Formula & Space group & System & Theory & Azimuthally averaged tensile surface stress [N/m] \\
\hline
YPdAl2 & Cmcm & (001) surface, ending in Al over YPd & r²SCAN & 1.2 \\